Calculated properties

compound; space group; functional; result
PHS2; No. 33; r²SCAN+SOC; "hole-band spin splitting 4 meV; valence-band spin-splitting strength α_v 0.14 eV Å; spin-orbit-induced spin splitting in the conduction band 0.00 meV"
C6H9N3OS; No. 14; r²SCAN+SOC; "hole-band spin splitting 0.00 meV; valence-band spin-splitting strength α_v 0.00 eV Å; spin-orbit-induced spin splitting in the conduction band 0.00 meV; conduction-band spin-splitting coefficient α 0.00 eV Å"